Simulation summary

| compound | space group | case | method | remark | formation enthalpy [eV] |
|---|---|---|---|---|---|
| TaWSe3Te | Imm2 | neutral Cu interstitial, 24-atom cell, from the pure elements | LDA | doubtful: it includes the strain energy of another functional's geometry | 0.3 |
| ordered Pt3Ge1.5Si0.5 | C2/m | neutral platinum vacancy (next to 3 Ge, 4 Pt and 2 Si), 30-atom host supercell, chemical potentials taken from the elemental phases | r2SCAN | - | 1.0 |
| HfTi3Ge2Si6 | C2 | neutral Ge vacancy (10-fold site), 36-atom cell, from the pure elements | r²SCAN+SOC | doubtful: it includes the strain energy of another functional's geometry | 2.0 |
| CaLaN4 | C2 | neutral hydrogen at an interstitial site, 24-atom host supercell, chemical potentials taken from the elemental phases | r2SCAN | - | 0.7 |
| ordered Cd0.8Zn0.2Te | Cm | neutral tellurium vacancy (site 1 of 5), 30-atom host supercell, chemical potentials taken from the elemental phases | r²SCAN+D3(BJ) | - | 2.9 |
| Cd4ZnSSe4 | R3m | neutral cadmium vacancy (site 4 of 4), 30-atom host supercell, chemical potentials taken from the elemental phases | SevenNet-l3i5 (machine-learned potential) | - | 3.3 |
| CaZnSi2N4 | I-4 | neutral silicon vacancy (site 1 of 2), 40-atom host supercell, chemical potentials taken from the elemental phases | LDA | doubtful: it includes the strain energy of another functional's geometry | 9.5 |
| BaAgZn2 | R3m | neutral zinc-on-silver antisite, 32-atom host supercell, chemical potentials taken from the elemental phases | PBEsol | - | 0.0 |
| Ca5Zn2Al | Fmmm | neutral zinc-on-aluminum antisite, 32-atom host supercell, chemical potentials taken from the elemental phases | vdW-DF3-opt2 | doubtful: it includes the strain energy of another functional's geometry | 0.1 |
| Ba6PtS5 | C2/m | neutral barium vacancy (site 2 of 2), 36-atom host supercell, chemical potentials taken from the elemental phases | HSE06 | doubtful: it includes the strain energy of another functional's geometry | 7.7 |
| La2RhSi3 | P6/mmm | neutral lanthanum-on-rhodium antisite, 24-atom host supercell, chemical potentials taken from the elemental phases | rev-vdW-DF2 | doubtful: it includes the strain energy of another functional's geometry | 3.6 |
| Ba3MgTaNbO9 | P3m1 | neutral barium vacancy (site 3 of 3), 30-atom host supercell, chemical potentials taken from the elemental phases | r2SCAN | - | 9.8 |
| NbTi2Mo2S10 | Cm | neutral S vacancy (site 4 of 10), 30-atom cell, from the pure elements | HSE06+D3(BJ) | doubtful: it includes the strain energy of another functional's geometry | 2.6 |
| ScIn3Ga2N6 | P3m1 | neutral scandium-on-gallium antisite (site 1 of 2), 36-atom host supercell, chemical potentials taken from the elemental phases | PBEsol | - | -2.6 |
| V2FeNiSn2 | I-42d | neutral nickel vacancy, 24-atom host supercell, chemical potentials taken from the elemental phases | LDA | doubtful: it includes the strain energy of another functional's geometry | 2.0 |
| CsB3H8 | Cmcm | neutral H interstitial, 72-atom cell, from the pure elements | WC | doubtful: it includes the strain energy of another functional's geometry | 2.2 |